DFT results

the bimolecular gas-phase exchange RuHF4 + SiH4 → RuH2F3 + SiH3F was studied in ωB97X-D3(BJ), where its reacting Ru-F bond length in reactant 1 equals 1.83 Å, its Mayer's bond order for the reacting ruthenium-fluorine bond in the first-listed reactant equals 0.88, its net charge on the Ru atom in reactant 1 by Hirshfeld partitioning equals 0.88 e, its Si–H bond length (reacting bond, second reactant) equals 1.48 Å, its BO_Mayer(Si–H) of the reacting bond in reactant 2 equals 0.96 and its Hirshfeld charge at the Si center of the second reactant equals 0.29 e. the reaction of RuH3F2 with H2 to form RuH4F and HF in the gas phase was studied in ωB97X-D3(BJ), where its reacting Ru-F bond length in reactant 1 equals 1.89 Å, its Mayer's bond order for the reacting ruthenium-fluorine bond in the first-listed reactant equals 0.75, its net charge on the Ru atom in reactant 1 by Hirshfeld partitioning equals 0.59 e, its bond length r(H–H) for the reacting bond of reactant 2 equals 0.76 Å and its second-reactant H–H Mayer bond order for the bond that reacts equals 1.00.